1. amorphous InGaZnO4, O atom (bonded to 2 In and 2 Ga; 3.98 Å from the defect) at interstitial H (charge -1; as a hydroxyl; nearest metals Ga at 2.4 Å, Zn at 2.6 Å, In at 2.8 Å, Ga at 3.1 Å and Zn at 3.3 Å): r2SCAN (remark: such values missed their lab check; a learned potential made the glass; metals trap two of the electrons, and in HSE06 such forms are almost never as stable as charge +1; includes a lasting rearrangement of the glass) ¹⁷O NMR quadrupolar coupling parameter C_Q -1.59 MHz, asymmetry parameter η of the electric field gradient tensor 0.36